LDA run on V₃Ni in Pm3̄n, no. 223 finished: spin-fluctuation repulsion μs = 0.44